{"formula": "cubic InAl3P4", "sg": "P-43m, no. 215", "case": "Zr incorporated on the In sublattice, an ordered alloy", "xc": "DD-RSH-CAM", "remark": "a further charge may be stable; this method missed its lab check", "highest stable charge [e]": 1, "lowest stable charge [e]": 0.00}
{"formula": "OsSi", "sg": "Pm-3m", "case": "free-standing 2.29 nm thick (110) film, 11 atomic layers", "xc": "r2SCAN meta-GGA", "remark": "this method missed its lab check on elements' work functions", "work function [eV]": 5.09}
{"formula": "gas-phase dissociation Ru(vtms)(CO)4 → Ru(CO)4 + SiMe3(vinyl)", "case": "vtms: vinyltrimethylsilane", "xc": "r2SCAN-D4//ωB97X-D3(BJ)", "remark": "not checked against measurements", "bond dissociation energy at 0 K [eV]": 1.29}
{"formula": "monoclinic Al7BN8", "sg": "Cm, no. 8", "case": "Bi incorporated on the Al sublattice, an ordered alloy, on the 4b site with 4 N neighbours at a mean 1.88 Å", "xc": "r2SCAN with HSE06 band edges", "remark": "spin-orbit coupling matters here, and is left out; the carriers may be the host's own; a charge may not be stable; the host's gap may be too narrow", "transition level above valence band (-1/-2) [eV]": 4.73, "transition level below conduction band (-1/-2) [eV]": 0.35}
{"formula": "diffusion of the pair of substitutional Si and a vacancy on Cu sites along the (112)[1-10] symmetric tilt grain boundary in θ-CuAl2", "xc": "DFT (PBEsol)", "remark": "not checked against measurements; a path might leave an antisite behind; a lower path may exist", "migration barrier (along [1-10]) [eV]": 2.14, "migration barrier (along [11-1]) [eV]": 1.94, "migration barrier in the easiest direction minus the bulk's [eV]": 0.91, "migration barrier in the easiest direction minus the bulk's, plus the segregation energy [eV]": 0.44}
{"formula": "amorphous Ga2O3", "case": "O atom (bonded to 3 Ga; 3.54 Å from the defect) at interstitial H (charge +1; as a hydroxyl; nearest metals Ga at 2.4 Å, Ga at 2.4 Å, Ga at 2.8 Å, Ga at 3.0 Å and Ga at 3.3 Å)", "xc": "r2SCAN meta-GGA", "remark": "such values missed their lab check; a learned potential made the glass", "quadrupole coupling C_Q of ¹⁷O [MHz]": 5.47, "field-gradient asymmetry η": 0.38}
{"formula": "romarchite (tin monoxide)", "case": "K incorporated on the Sn sublattice complexed with H in an interstitial position, charge 0, C1 but nearly Cs symmetry", "xc": "RPBE at r2SCAN's lattice", "remark": "the structure may be metastable in r2SCAN", "bond length H-O (at the defect) [Å]": 0.988}
{"formula": "dried amorphous SiO2, with strained, exposed Si and 1.4 free OH per nm²", "case": "reaction O-H* + InMe3 → O-InMe2* + CH4 (first ligand exchange), 1.45 nm² cell", "xc": "r2SCAN+rVV10", "remark": "one patch of a glass that a learned potential made", "zero-point correction to the transition-state energy (relative to the separated reactants) [eV]": -0.06, "zero-point correction to the reaction energy (from the separated reactants to the separated products) [eV]": 0.03}
{"formula": "reaction TiCpCl3* → Ti(cyclo[CCHCHCHCH])Cl3* + H* on Al-terminated γ-TiAl(110) precovered with 17.5 Al per nm²", "case": "1.37 nm² cell", "xc": "harmonic transition-state theory on rev-vdW-DF2", "remark": "this method missed its lab check on clean surfaces' barriers; an adsorbed state may be short-lived; the barrier may be too low, as DFT didn't follow the whole path; the saddle is mainly another motion than the bond's breaking; may be too fast, as any rise to the separated fragments isn't counted", "log10 of the forward rate constant in s⁻¹ (200 °C)": 0.4, "log10 of the forward rate constant in s⁻¹ (300 °C)": 2.5, "log10 of the forward rate constant in s⁻¹ (400 °C)": 4.0}
{"formula": "reaction Ir(MeCp)(chd)* → Ir(cyclo[C(CH2)CHCHCHCH])(chd)* + H* on Ir(211) precovered with 7.7 CO per nm²", "case": "1.82 nm² cell, chd: 1,3-cyclohexadiene", "xc": "RPBE//rev-vdW-DF2", "remark": "it binds differently on the clean surface", "energy of the transition state less that on the clean surface, both relative to the gas [eV]": 4.63}
{"formula": "monoclinic ScAl7N8", "sg": "Cm, no. 8", "case": "Pd in an interstitial position, an ordered alloy", "xc": "r2SCAN with HSE06 band edges", "remark": "a lower state may be missing; not converged with the cell's size; such peaks were too low in GaN", "emission peak if radiative (electron capture at charge +1) [eV]": 2.78}
{"formula": "orthorhombic TiGe2 (titanium digermanide)", "sg": "Fddd, no. 70", "case": "brittle cleavage parallel to the (001) crystallographic plane, C54 structure, axes b < a < c, cut between atomic planes 2.19 Å apart, with Ti and Ge outermost on both sides, reconstructed in a cell of 5.04 × 8.63 Å", "xc": "RPBE on rescaled r2SCAN geometries", "remark": "not checked against measurements; the slab may have begun to change phase, so it may depend on the thickness", "relaxed work of separation (both faces together, for the lowest structure found in r2SCAN) [J/m²]": 2.58}